Relaxed structures from a DFT study of these cases:
- a 2-atom Bi cluster on bare rutile TiO2(110)
- a single Bi adatom on bare rutile TiO2(110)
- a 3-atom Bi cluster on bare rutile TiO2(110)
- a 4-atom Bi cluster on bare rutile TiO2(110)
- a 5-atom Bi cluster on bare rutile TiO2(110)
- a 6-atom Bi cluster on bare rutile TiO2(110)

They can include metastable forms and reference structures, such as a clean host or a free molecule. Learned potentials proposed many of the starting structures, and made any amorphous part.

A slab (Bi5H12O78Ti36), relaxed in rev-vdW-DF2 with the first 54 atoms held:
131
Lattice="10.9719 0 0 3.3121 10.4601 0 0 0 28.6" pbc="T T F"
H 0.693 0.504 2
H 3.074 2.247 2
H 5.455 3.991 2
H 7.836 5.734 2
H 10.216 7.477 2
H 12.597 9.221 2
H 6.2 1.511 2.433
O 2.484 1.582 2.391
O 4.865 3.325 2.391
H 8.581 3.255 2.433
H 10.962 4.998 2.433
O 7.245 5.068 2.391
H 2.371 6.741 2.433
O 9.626 6.812 2.391
H 4.751 8.485 2.433
O 12.007 8.555 2.391
H 7.132 10.228 2.433
O 3.415 10.298 2.391
O 6.676 0.872 3.001
O 9.057 2.615 3.001
O 11.438 4.358 3.001
O 2.846 6.102 3.001
O 5.227 7.845 3.001
O 7.608 9.588 3.001
Ti 0 0 4.27
Ti 5.486 0 4.27
O 9.032 0.152 4.27
O 4.321 1.591 4.27
Ti 2.381 1.743 4.27
Ti 7.867 1.743 4.27
O 11.413 1.895 4.27
O 6.701 3.335 4.27
Ti 4.761 3.487 4.27
Ti 10.247 3.487 4.27
O 2.821 3.639 4.27
O 9.082 5.078 4.27
Ti 1.656 5.23 4.27
Ti 7.142 5.23 4.27
O 5.202 5.382 4.27
O 11.463 6.822 4.27
Ti 4.037 6.973 4.27
Ti 9.523 6.973 4.27
O 7.583 7.125 4.27
O 2.871 8.565 4.27
Ti 6.417 8.717 4.27
Ti 11.903 8.717 4.27
O 9.964 8.869 4.27
O 5.252 10.308 4.27
O 6.676 0.872 5.538
O 9.057 2.615 5.538
O 11.438 4.358 5.538
O 2.846 6.102 5.538
O 5.227 7.845 5.538
O 7.608 9.588 5.538
O 2.403 1.732 6.323
O 4.784 3.476 6.325
O 7.16 5.217 6.325
O 9.542 6.96 6.323
O 11.923 8.704 6.324
O 3.334 10.448 6.324
Ti 1.207 0.871 7.486
Ti 3.59 2.616 7.49
Ti 5.966 4.356 7.499
Ti 8.342 6.096 7.49
Ti 10.725 7.841 7.486
Ti 13.108 9.586 7.488
O 8.644 0.693 7.572
O 4.738 1.031 7.592
O 11.026 2.438 7.575
O 7.119 2.775 7.594
O 2.431 4.181 7.578
O 9.5 4.518 7.592
O 4.813 5.925 7.581
O 11.878 6.261 7.589
O 7.193 7.668 7.578
O 3.288 8.007 7.586
O 9.573 9.409 7.575
O 5.671 9.751 7.589
Ti 6.688 0.865 7.684
Ti 9.069 2.609 7.683
Ti 11.449 4.353 7.681
Ti 2.857 6.097 7.685
Ti 5.238 7.841 7.685
Ti 7.619 9.583 7.681
O 2.392 1.739 8.889
O 4.769 3.479 8.891
O 7.16 5.23 8.891
O 9.536 6.971 8.889
O 11.916 8.713 8.891
O 3.325 10.456 8.891
O 6.705 0.846 9.575
O 9.083 2.587 9.575
O 11.457 4.342 9.584
O 2.857 6.098 9.577
O 5.238 7.841 9.578
O 7.627 9.572 9.584
Ti 2.399 1.735 10.681
Ti 4.781 3.477 10.693
Ti 7.158 5.217 10.693
Ti 9.537 6.962 10.681
Ti 11.918 8.704 10.683
Ti 3.332 10.451 10.683
O 9.076 0.104 11.047
O 4.306 1.61 11.029
Ti 7.895 1.718 10.999
O 11.453 1.844 11.044
O 6.696 3.355 10.992
Ti 10.284 3.479 11.032
O 2.859 3.587 11.043
O 9.08 5.107 11.029
Ti 1.659 5.22 11.036
O 5.243 5.339 10.998
O 11.456 6.85 11.036
Ti 4.045 6.975 11.004
O 7.633 7.082 11.042
O 2.862 8.59 11.039
Ti 6.44 8.72 11.037
O 10.012 8.823 11.044
O 5.239 10.332 11.037
Ti 8.808 10.433 11.032
O 6.676 0.895 12.146
O 9.047 2.631 12.146
O 11.452 4.349 12.148
O 2.886 6.069 12.146
O 5.258 7.804 12.148
O 7.625 9.58 12.149
Bi 5.707 2.195 14.34
Bi 8.107 3.955 14.342
Bi 3.888 4.656 14.325
Bi 6.29 6.421 14.32
Bi 5.974 4.331 16.641

A slab (Bi6H12O78Ti36), relaxed in r2SCAN+rVV10 with the first 54 atoms held:
132
Lattice="10.9719 0 0 3.3121 10.4601 0 0 0 28.6" pbc="T T F"
H 0.693 0.504 2
H 3.074 2.247 2
H 5.455 3.991 2
H 7.836 5.734 2
H 10.216 7.477 2
H 12.597 9.221 2
H 6.2 1.511 2.433
O 2.484 1.582 2.391
O 4.865 3.325 2.391
H 8.581 3.255 2.433
H 10.962 4.998 2.433
O 7.245 5.068 2.391
H 2.371 6.741 2.433
O 9.626 6.812 2.391
H 4.751 8.485 2.433
O 12.007 8.555 2.391
H 7.132 10.228 2.433
O 3.415 10.298 2.391
O 6.676 0.872 3.001
O 9.057 2.615 3.001
O 11.438 4.358 3.001
O 2.846 6.102 3.001
O 5.227 7.845 3.001
O 7.608 9.588 3.001
Ti 0 0 4.27
Ti 5.486 0 4.27
O 9.032 0.152 4.27
O 4.321 1.591 4.27
Ti 2.381 1.743 4.27
Ti 7.867 1.743 4.27
O 11.413 1.895 4.27
O 6.701 3.335 4.27
Ti 4.761 3.487 4.27
Ti 10.247 3.487 4.27
O 2.821 3.639 4.27
O 9.082 5.078 4.27
Ti 1.656 5.23 4.27
Ti 7.142 5.23 4.27
O 5.202 5.382 4.27
O 11.463 6.822 4.27
Ti 4.037 6.973 4.27
Ti 9.523 6.973 4.27
O 7.583 7.125 4.27
O 2.871 8.565 4.27
Ti 6.417 8.717 4.27
Ti 11.903 8.717 4.27
O 9.964 8.869 4.27
O 5.252 10.308 4.27
O 6.676 0.872 5.538
O 9.057 2.615 5.538
O 11.438 4.358 5.538
O 2.846 6.102 5.538
O 5.227 7.845 5.538
O 7.608 9.588 5.538
O 0.034 -0.001 6.295
O 2.404 1.73 6.305
O 4.769 3.467 6.295
O 7.152 5.213 6.289
O 9.54 6.966 6.283
O 11.932 8.715 6.288
Ti 8.339 6.048 7.414
Ti 10.765 7.855 7.412
O 8.638 0.711 7.541
O 11.018 2.462 7.542
O 2.411 4.194 7.542
Ti 5.892 4.286 7.512
O 9.509 4.517 7.536
O 4.798 5.934 7.541
O 11.878 6.254 7.537
O 7.187 7.672 7.535
O 9.574 9.419 7.535
Ti 13.201 9.634 7.513
Ti 1.257 0.857 7.556
Ti 6.687 0.859 7.609
O 4.753 1.011 7.56
Ti 3.569 2.579 7.556
Ti 9.075 2.593 7.61
O 7.136 2.767 7.551
Ti 11.467 4.329 7.598
Ti 2.851 6.108 7.614
Ti 5.264 7.815 7.606
O 3.292 7.988 7.551
O 5.686 9.728 7.559
Ti 7.633 9.565 7.663
O 2.403 1.73 8.835
O 4.788 3.482 8.83
O 7.169 5.241 8.812
O 9.533 6.971 8.822
O 11.899 8.703 8.813
O 3.325 10.443 8.831
O 6.703 0.856 9.513
O 9.1 2.642 9.518
O 11.436 4.37 9.546
O 2.817 6.081 9.518
O 5.246 7.822 9.512
O 7.643 9.552 9.538
Ti 7.153 5.227 10.593
Ti 9.531 6.97 10.595
Ti 11.912 8.705 10.593
Ti 10.951 0.018 10.838
Ti 2.401 1.709 10.816
Ti 4.749 3.504 10.834
O 9.022 0.102 10.891
O 4.338 1.617 10.871
Ti 7.791 1.708 10.875
O 11.426 1.873 10.918
O 6.748 3.386 10.881
Ti 10.231 3.475 10.852
O 2.849 3.629 10.916
O 9.083 5.107 10.95
Ti 1.681 5.244 10.858
O 5.263 5.385 10.89
O 11.445 6.837 10.949
Ti 4.109 7.034 10.871
O 2.819 8.545 10.881
O 5.235 10.307 10.871
O 7.629 7.089 10.965
Ti 6.45 8.716 10.979
O 9.994 8.822 10.963
Ti 8.799 10.433 10.979
O 5.204 7.849 12.05
O 6.69 0.903 12.051
O 9.081 2.581 12.073
O 11.47 4.327 12.107
O 2.881 6.078 12.072
O 7.598 9.612 12.08
Bi 2.634 1.417 13.75
Bi 5.096 3.369 13.818
Bi 3.346 10.114 13.82
Bi 9.233 1.874 14.171
Bi 11.876 3.773 14.214
Bi 3.51 5.724 14.172

A slab (Bi6H12O78Ti36), relaxed in r2SCAN+rVV10 with the first 54 atoms held:
132
Lattice="10.9719 0 0 3.3121 10.4601 0 0 0 28.6" pbc="T T F"
H 0.693 0.504 2
H 3.074 2.247 2
H 5.455 3.991 2
H 7.836 5.734 2
H 10.216 7.477 2
H 12.597 9.221 2
H 6.2 1.511 2.433
O 2.484 1.582 2.391
O 4.865 3.325 2.391
H 8.581 3.255 2.433
H 10.962 4.998 2.433
O 7.245 5.068 2.391
H 2.371 6.741 2.433
O 9.626 6.812 2.391
H 4.751 8.485 2.433
O 12.007 8.555 2.391
H 7.132 10.228 2.433
O 3.415 10.298 2.391
O 6.676 0.872 3.001
O 9.057 2.615 3.001
O 11.438 4.358 3.001
O 2.846 6.102 3.001
O 5.227 7.845 3.001
O 7.608 9.588 3.001
Ti 0 0 4.27
Ti 5.486 0 4.27
O 9.032 0.152 4.27
O 4.321 1.591 4.27
Ti 2.381 1.743 4.27
Ti 7.867 1.743 4.27
O 11.413 1.895 4.27
O 6.701 3.335 4.27
Ti 4.761 3.487 4.27
Ti 10.247 3.487 4.27
O 2.821 3.639 4.27
O 9.082 5.078 4.27
Ti 1.656 5.23 4.27
Ti 7.142 5.23 4.27
O 5.202 5.382 4.27
O 11.463 6.822 4.27
Ti 4.037 6.973 4.27
Ti 9.523 6.973 4.27
O 7.583 7.125 4.27
O 2.871 8.565 4.27
Ti 6.417 8.717 4.27
Ti 11.903 8.717 4.27
O 9.964 8.869 4.27
O 5.252 10.308 4.27
O 6.676 0.872 5.538
O 9.057 2.615 5.538
O 11.438 4.358 5.538
O 2.846 6.102 5.538
O 5.227 7.845 5.538
O 7.608 9.588 5.538
O 2.401 1.732 6.286
O 4.793 3.48 6.295
O 7.17 5.217 6.295
O 9.55 6.953 6.302
O 11.924 8.699 6.295
O 3.325 10.439 6.296
Ti 1.206 0.807 7.411
Ti 3.638 2.605 7.409
O 8.639 0.702 7.539
O 4.741 1.024 7.544
O 11.016 2.439 7.533
O 2.434 4.187 7.532
O 4.807 5.932 7.539
Ti 8.36 6.059 7.49
O 7.191 7.679 7.529
Ti 10.777 7.805 7.497
O 9.564 9.419 7.528
O 5.676 9.744 7.543
Ti 6.69 0.859 7.648
Ti 9.094 2.581 7.625
O 7.126 2.761 7.556
Ti 6.057 4.379 7.56
O 9.518 4.503 7.568
Ti 2.889 6.068 7.625
O 11.89 6.241 7.567
Ti 5.24 7.833 7.648
O 3.302 7.992 7.556
Ti 7.66 9.537 7.586
Ti 13.051 9.522 7.556
Ti 11.471 4.319 7.663
O 0.018 0.009 8.826
O 2.389 1.745 8.827
O 4.761 3.483 8.825
O 7.162 5.22 8.832
O 9.529 6.981 8.829
O 11.92 8.705 8.831
O 6.682 0.846 9.521
O 9.078 2.57 9.531
O 11.486 4.305 9.54
O 2.894 6.074 9.531
O 5.263 7.84 9.521
O 7.634 9.563 9.506
Ti 2.386 1.748 10.595
Ti 4.787 3.472 10.61
Ti 9.564 6.93 10.62
Ti 3.33 10.44 10.61
Ti 5.475 0 10.881
O 4.314 1.616 10.934
Ti 7.926 1.786 10.916
O 6.662 3.305 10.9
O 9.106 5.095 10.871
Ti 7.149 5.262 10.88
O 11.45 6.813 10.871
Ti 3.988 6.936 10.918
O 2.922 8.602 10.9
Ti 6.43 8.734 10.88
Ti 11.884 8.729 10.882
O 5.242 10.33 10.936
O 9.092 0.124 10.954
O 11.462 1.848 10.978
Ti 10.288 3.473 10.984
O 2.864 3.586 10.978
Ti 1.666 5.194 10.983
O 5.222 5.325 10.953
O 7.635 7.104 10.951
O 9.98 8.821 10.951
O 7.588 9.626 12.008
O 6.716 0.81 12.105
O 9.04 2.623 12.066
O 11.439 4.368 12.083
O 2.854 6.128 12.066
O 5.285 7.796 12.105
Bi 7.402 4.845 13.792
Bi 12.204 8.362 13.793
Bi 8.496 8.387 14.088
Bi 7.235 0.289 14.235
Bi 5.627 7.144 14.236
Bi 10.144 6.137 14.772

A slab (Bi6H12O78Ti36), relaxed in r2SCAN+rVV10 with the first 54 atoms held:
132
Lattice="10.9719 0 0 3.3121 10.4601 0 0 0 28.6" pbc="T T F"
H 0.693 0.504 2
H 3.074 2.247 2
H 5.455 3.991 2
H 7.836 5.734 2
H 10.216 7.477 2
H 12.597 9.221 2
H 6.2 1.511 2.433
O 2.484 1.582 2.391
O 4.865 3.325 2.391
H 8.581 3.255 2.433
H 10.962 4.998 2.433
O 7.245 5.068 2.391
H 2.371 6.741 2.433
O 9.626 6.812 2.391
H 4.751 8.485 2.433
O 12.007 8.555 2.391
H 7.132 10.228 2.433
O 3.415 10.298 2.391
O 6.676 0.872 3.001
O 9.057 2.615 3.001
O 11.438 4.358 3.001
O 2.846 6.102 3.001
O 5.227 7.845 3.001
O 7.608 9.588 3.001
Ti 0 0 4.27
Ti 5.486 0 4.27
O 9.032 0.152 4.27
O 4.321 1.591 4.27
Ti 2.381 1.743 4.27
Ti 7.867 1.743 4.27
O 11.413 1.895 4.27
O 6.701 3.335 4.27
Ti 4.761 3.487 4.27
Ti 10.247 3.487 4.27
O 2.821 3.639 4.27
O 9.082 5.078 4.27
Ti 1.656 5.23 4.27
Ti 7.142 5.23 4.27
O 5.202 5.382 4.27
O 11.463 6.822 4.27
Ti 4.037 6.973 4.27
Ti 9.523 6.973 4.27
O 7.583 7.125 4.27
O 2.871 8.565 4.27
Ti 6.417 8.717 4.27
Ti 11.903 8.717 4.27
O 9.964 8.869 4.27
O 5.252 10.308 4.27
O 6.676 0.872 5.538
O 9.057 2.615 5.538
O 11.438 4.358 5.538
O 2.846 6.102 5.538
O 5.227 7.845 5.538
O 7.608 9.588 5.538
O 2.417 1.734 6.303
O 4.784 3.47 6.301
O 7.151 5.208 6.297
O 9.543 6.963 6.295
O 11.925 8.704 6.303
O 3.34 10.446 6.297
Ti 1.272 0.862 7.425
Ti 8.345 6.027 7.417
O 8.645 0.695 7.534
O 11.024 2.438 7.534
O 2.426 4.187 7.545
Ti 5.952 4.26 7.545
O 9.501 4.512 7.546
O 7.187 7.67 7.541
Ti 10.756 7.789 7.458
O 9.574 9.411 7.544
Ti 13.167 9.53 7.457
O 4.748 1.014 7.57
Ti 3.67 2.614 7.561
Ti 9.094 2.56 7.626
O 7.136 2.763 7.56
O 4.806 5.935 7.55
O 11.883 6.262 7.55
O 3.29 8 7.559
O 5.674 9.74 7.563
Ti 6.718 0.817 7.663
Ti 11.465 4.325 7.67
Ti 2.893 6.049 7.656
Ti 5.28 7.802 7.669
Ti 7.637 9.562 7.664
O 2.384 1.734 8.846
O 4.783 3.477 8.834
O 7.161 5.242 8.827
O 9.537 6.97 8.831
O 11.918 8.712 8.839
O 3.32 10.448 8.831
O 6.727 0.834 9.531
O 9.097 2.591 9.513
O 11.459 4.348 9.514
O 2.853 6.074 9.531
O 5.245 7.819 9.542
O 7.635 9.551 9.533
Ti 2.405 1.716 10.645
Ti 7.161 5.205 10.614
Ti 9.534 6.959 10.613
Ti 11.92 8.708 10.627
Ti 3.326 10.448 10.612
O 4.299 1.585 10.904
O 11.441 1.837 10.934
O 6.743 3.366 10.882
Ti 10.219 3.437 10.906
Ti 4.753 3.485 10.947
O 9.083 5.104 10.936
O 9.076 0.095 10.973
Ti 7.867 1.719 10.987
O 2.834 3.574 10.98
Ti 1.701 5.256 10.956
O 5.271 5.357 10.965
O 11.453 6.845 10.963
Ti 4.077 6.987 10.998
O 7.641 7.078 10.974
O 2.857 8.582 10.957
Ti 6.45 8.696 11.002
O 10.015 8.818 10.97
O 5.233 10.319 10.952
Ti 8.819 10.435 10.964
O 6.667 0.888 12.073
O 9.093 2.611 12.056
O 11.439 4.34 12.077
O 2.862 6.075 12.071
O 5.243 7.843 12.089
O 7.633 9.587 12.078
Bi 5.28 3.389 13.818
Bi 1.195 0.933 14.224
Bi 11.481 3.787 14.299
Bi 4.127 0.79 14.641
Bi 3.102 4.904 15.153
Bi 2.422 2.302 16.702

A slab (Bi6H12O78Ti36, net moment 1 μB), relaxed in r2SCAN+rVV10 with the first 54 atoms held:
132
Lattice="10.9719 0 0 3.3121 10.4601 0 0 0 28.6" pbc="T T F"
H 0.693 0.504 2
H 3.074 2.247 2
H 5.455 3.991 2
H 7.836 5.734 2
H 10.216 7.477 2
H 12.597 9.221 2
H 6.2 1.511 2.433
O 2.484 1.582 2.391
O 4.865 3.325 2.391
H 8.581 3.255 2.433
H 10.962 4.998 2.433
O 7.245 5.068 2.391
H 2.371 6.741 2.433
O 9.626 6.812 2.391
H 4.751 8.485 2.433
O 12.007 8.555 2.391
H 7.132 10.228 2.433
O 3.415 10.298 2.391
O 6.676 0.872 3.001
O 9.057 2.615 3.001
O 11.438 4.358 3.001
O 2.846 6.102 3.001
O 5.227 7.845 3.001
O 7.608 9.588 3.001
Ti 0 0 4.27
Ti 5.486 0 4.27
O 9.032 0.152 4.27
O 4.321 1.591 4.27
Ti 2.381 1.743 4.27
Ti 7.867 1.743 4.27
O 11.413 1.895 4.27
O 6.701 3.335 4.27
Ti 4.761 3.487 4.27
Ti 10.247 3.487 4.27
O 2.821 3.639 4.27
O 9.082 5.078 4.27
Ti 1.656 5.23 4.27
Ti 7.142 5.23 4.27
O 5.202 5.382 4.27
O 11.463 6.822 4.27
Ti 4.037 6.973 4.27
Ti 9.523 6.973 4.27
O 7.583 7.125 4.27
O 2.871 8.565 4.27
Ti 6.417 8.717 4.27
Ti 11.903 8.717 4.27
O 9.964 8.869 4.27
O 5.252 10.308 4.27
O 6.676 0.872 5.538
O 9.057 2.615 5.538
O 11.438 4.358 5.538
O 2.846 6.102 5.538
O 5.227 7.845 5.538
O 7.608 9.588 5.538
O 2.4 1.73 6.302
O 4.77 3.464 6.306
O 7.166 5.212 6.294
O 9.557 6.969 6.305
O 11.925 8.706 6.302
O 3.329 10.453 6.308
Ti 5.949 4.335 7.427
Ti 8.371 6.108 7.426
Ti 1.213 0.875 7.493
Ti 3.542 2.571 7.532
O 2.433 4.191 7.546
O 4.817 5.928 7.53
O 7.189 7.664 7.53
Ti 10.78 7.872 7.532
O 9.564 9.413 7.546
Ti 13.099 9.579 7.492
O 8.636 0.706 7.557
Ti 6.691 0.87 7.595
O 4.739 1.018 7.565
O 11.014 2.448 7.557
O 7.116 2.768 7.556
Ti 11.445 4.349 7.596
O 9.507 4.519 7.556
Ti 2.863 6.084 7.583
O 11.893 6.257 7.565
Ti 5.237 7.84 7.563
O 3.303 7.999 7.558
Ti 7.629 9.573 7.583
O 5.672 9.733 7.558
Ti 9.068 2.609 7.657
O 2.39 1.744 8.849
O 4.788 3.488 8.841
O 7.159 5.22 8.839
O 9.526 6.958 8.841
O 11.913 8.717 8.849
O 3.329 10.451 8.837
O 6.683 0.855 9.532
O 11.462 4.354 9.532
O 2.905 6.09 9.531
O 5.263 7.807 9.546
O 7.611 9.537 9.531
O 9.055 2.628 9.552
Ti 10.972 0.011 10.625
Ti 4.781 3.479 10.622
Ti 7.164 5.212 10.611
Ti 9.536 6.961 10.622
Ti 2.417 1.695 10.799
Ti 4.032 6.939 10.82
Ti 6.462 8.719 10.821
Ti 11.95 8.675 10.799
Ti 5.599 0.024 10.881
O 9.086 0.127 10.9
O 4.347 1.614 10.931
O 11.431 1.844 10.9
O 2.895 3.619 10.935
Ti 12.583 5.138 10.881
O 11.444 6.811 10.931
O 2.892 8.574 10.9
O 9.972 8.801 10.935
O 5.249 10.299 10.9
Ti 7.904 1.751 10.992
O 6.696 3.361 10.981
Ti 10.24 3.461 10.992
O 9.07 5.099 10.981
O 5.25 5.34 10.97
O 7.619 7.075 10.971
O 6.695 0.823 12.069
O 9.087 2.586 12.096
O 11.489 4.333 12.069
O 2.858 6.112 12.088
O 5.234 7.847 12.086
O 7.605 9.588 12.088
Bi 2.143 1.889 13.812
Bi 11.85 8.998 13.812
Bi 2.284 6.456 14.177
Bi 5.279 7.786 14.243
Bi 7.452 10.239 14.177
Bi 3.529 10.177 14.782

A slab (Bi6H12O78Ti36), relaxed in r2SCAN+rVV10 with the first 54 atoms held:
132
Lattice="10.9719 0 0 3.3121 10.4601 0 0 0 28.6" pbc="T T F"
H 0.693 0.504 2
H 3.074 2.247 2
H 5.455 3.991 2
H 7.836 5.734 2
H 10.216 7.477 2
H 12.597 9.221 2
H 6.2 1.511 2.433
O 2.484 1.582 2.391
O 4.865 3.325 2.391
H 8.581 3.255 2.433
H 10.962 4.998 2.433
O 7.245 5.068 2.391
H 2.371 6.741 2.433
O 9.626 6.812 2.391
H 4.751 8.485 2.433
O 12.007 8.555 2.391
H 7.132 10.228 2.433
O 3.415 10.298 2.391
O 6.676 0.872 3.001
O 9.057 2.615 3.001
O 11.438 4.358 3.001
O 2.846 6.102 3.001
O 5.227 7.845 3.001
O 7.608 9.588 3.001
Ti 0 0 4.27
Ti 5.486 0 4.27
O 9.032 0.152 4.27
O 4.321 1.591 4.27
Ti 2.381 1.743 4.27
Ti 7.867 1.743 4.27
O 11.413 1.895 4.27
O 6.701 3.335 4.27
Ti 4.761 3.487 4.27
Ti 10.247 3.487 4.27
O 2.821 3.639 4.27
O 9.082 5.078 4.27
Ti 1.656 5.23 4.27
Ti 7.142 5.23 4.27
O 5.202 5.382 4.27
O 11.463 6.822 4.27
Ti 4.037 6.973 4.27
Ti 9.523 6.973 4.27
O 7.583 7.125 4.27
O 2.871 8.565 4.27
Ti 6.417 8.717 4.27
Ti 11.903 8.717 4.27
O 9.964 8.869 4.27
O 5.252 10.308 4.27
O 6.676 0.872 5.538
O 9.057 2.615 5.538
O 11.438 4.358 5.538
O 2.846 6.102 5.538
O 5.227 7.845 5.538
O 7.608 9.588 5.538
O 2.405 1.728 6.305
O 4.769 3.466 6.297
O 7.151 5.211 6.29
O 9.541 6.965 6.283
O 11.934 8.715 6.29
O 3.346 10.459 6.297
Ti 8.339 6.053 7.419
Ti 10.763 7.854 7.417
O 8.64 0.711 7.543
O 11.018 2.461 7.544
O 2.412 4.193 7.544
Ti 5.896 4.289 7.514
O 9.509 4.518 7.533
O 4.798 5.932 7.543
O 11.878 6.253 7.534
O 7.187 7.67 7.534
O 3.294 7.99 7.549
O 9.574 9.418 7.533
Ti 13.196 9.631 7.515
Ti 1.253 0.858 7.555
Ti 6.687 0.857 7.61
O 4.753 1.011 7.56
Ti 3.571 2.58 7.555
Ti 9.074 2.595 7.611
O 7.134 2.766 7.55
Ti 11.465 4.331 7.599
Ti 2.853 6.105 7.613
Ti 5.262 7.818 7.608
O 5.687 9.729 7.559
Ti 7.632 9.566 7.668
O 2.4 1.733 8.84
O 4.785 3.482 8.836
O 7.169 5.241 8.816
O 9.532 6.973 8.824
O 11.898 8.703 8.816
O 3.325 10.447 8.837
O 6.703 0.852 9.513
O 9.1 2.638 9.518
O 11.442 4.363 9.547
O 2.821 6.079 9.517
O 5.251 7.82 9.512
O 7.644 9.55 9.539
Ti 7.156 5.225 10.599
Ti 9.531 6.97 10.6
Ti 11.912 8.704 10.598
Ti 10.956 0.011 10.838
Ti 2.4 1.712 10.814
Ti 4.755 3.501 10.834
O 9.024 0.099 10.893
O 4.337 1.613 10.881
Ti 7.796 1.706 10.871
O 11.425 1.871 10.918
O 6.749 3.382 10.883
Ti 10.235 3.475 10.858
O 2.852 3.628 10.918
Ti 1.682 5.242 10.862
O 5.265 5.382 10.892
Ti 4.108 7.03 10.869
O 2.822 8.543 10.882
O 5.237 10.307 10.882
O 9.084 5.105 10.953
O 11.446 6.836 10.954
O 7.632 7.087 10.973
Ti 6.45 8.716 10.986
O 9.996 8.818 10.972
Ti 8.8 10.434 10.986
O 6.696 0.9 12.052
O 9.081 2.58 12.073
O 11.466 4.332 12.11
O 2.882 6.077 12.073
O 5.205 7.843 12.051
O 7.601 9.608 12.085
Bi 2.604 1.456 13.765
Bi 5.102 3.375 13.842
Bi 3.334 10.11 13.844
Bi 9.214 1.872 14.173
Bi 11.849 3.811 14.237
Bi 3.519 5.74 14.173

A slab (Bi6H12O78Ti36, net moment 0.5 μB), relaxed in r2SCAN+rVV10 with the first 54 atoms held:
132
Lattice="10.9719 0 0 3.3121 10.4601 0 0 0 28.6" pbc="T T F"
H 0.693 0.504 2
H 3.074 2.247 2
H 5.455 3.991 2
H 7.836 5.734 2
H 10.216 7.477 2
H 12.597 9.221 2
H 6.2 1.511 2.433
O 2.484 1.582 2.391
O 4.865 3.325 2.391
H 8.581 3.255 2.433
H 10.962 4.998 2.433
O 7.245 5.068 2.391
H 2.371 6.741 2.433
O 9.626 6.812 2.391
H 4.751 8.485 2.433
O 12.007 8.555 2.391
H 7.132 10.228 2.433
O 3.415 10.298 2.391
O 6.676 0.872 3.001
O 9.057 2.615 3.001
O 11.438 4.358 3.001
O 2.846 6.102 3.001
O 5.227 7.845 3.001
O 7.608 9.588 3.001
Ti 0 0 4.27
Ti 5.486 0 4.27
O 9.032 0.152 4.27
O 4.321 1.591 4.27
Ti 2.381 1.743 4.27
Ti 7.867 1.743 4.27
O 11.413 1.895 4.27
O 6.701 3.335 4.27
Ti 4.761 3.487 4.27
Ti 10.247 3.487 4.27
O 2.821 3.639 4.27
O 9.082 5.078 4.27
Ti 1.656 5.23 4.27
Ti 7.142 5.23 4.27
O 5.202 5.382 4.27
O 11.463 6.822 4.27
Ti 4.037 6.973 4.27
Ti 9.523 6.973 4.27
O 7.583 7.125 4.27
O 2.871 8.565 4.27
Ti 6.417 8.717 4.27
Ti 11.903 8.717 4.27
O 9.964 8.869 4.27
O 5.252 10.308 4.27
O 6.676 0.872 5.538
O 9.057 2.615 5.538
O 11.438 4.358 5.538
O 2.846 6.102 5.538
O 5.227 7.845 5.538
O 7.608 9.588 5.538
O 2.401 1.732 6.308
O 4.78 3.475 6.308
O 7.163 5.221 6.31
O 9.542 6.962 6.311
O 11.92 8.703 6.31
O 3.33 10.447 6.309
Ti 1.208 0.863 7.466
O 11.025 2.441 7.548
Ti 3.589 2.607 7.468
Ti 5.97 4.352 7.464
Ti 8.353 6.095 7.474
Ti 10.729 7.836 7.475
Ti 13.108 9.579 7.466
O 8.637 0.694 7.553
Ti 6.689 0.863 7.613
O 4.741 1.028 7.567
Ti 9.07 2.604 7.63
O 7.12 2.77 7.569
O 2.429 4.184 7.554
Ti 11.454 4.348 7.591
O 9.504 4.517 7.568
O 4.808 5.926 7.556
Ti 2.859 6.093 7.615
O 11.883 6.257 7.569
O 7.193 7.673 7.556
Ti 5.239 7.836 7.63
O 3.287 8 7.566
O 9.57 9.415 7.556
Ti 7.623 9.579 7.592
O 5.674 9.749 7.561
O 4.771 3.479 8.849
O 7.151 5.222 8.85
O 2.394 1.738 8.854
O 9.541 6.972 8.859
O 11.915 8.71 8.857
O 3.324 10.454 8.851
O 9.088 2.589 9.542
O 11.459 4.335 9.55
O 5.237 7.847 9.542
O 6.699 0.858 9.56
O 2.865 6.092 9.56
O 7.619 9.58 9.55
Ti 2.399 1.736 10.641
Ti 4.774 3.474 10.635
Ti 7.155 5.219 10.638
Ti 11.915 8.704 10.645
Ti 3.323 10.448 10.637
Ti 9.535 6.961 10.653
Ti 7.837 1.695 10.92
Ti 10.313 3.494 10.855
O 9.072 5.091 10.945
Ti 4.003 6.933 10.921
Ti 6.464 8.748 10.856
Ti 5.505 0 11.009
O 9.076 0.11 10.993
O 4.31 1.61 10.991
O 11.45 1.849 10.989
O 6.689 3.352 10.968
O 2.858 3.592 10.998
Ti 1.683 5.22 11.009
O 5.237 5.335 10.974
O 11.458 6.843 11.001
O 7.614 7.081 10.952
O 2.868 8.589 10.986
O 10.005 8.827 11.008
O 5.241 10.326 10.982
O 6.702 0.877 12.098
O 9.058 2.635 12.101
O 11.422 4.352 12.089
O 2.88 6.097 12.098
O 5.267 7.812 12.102
O 7.618 9.547 12.089
Bi 8.746 3.262 14.17
Bi 5.768 7.319 14.172
Bi 10.352 5.713 14.274
Bi 8.586 8.121 14.277
Bi 6.06 4.411 14.632
Bi 8.106 5.915 16.439
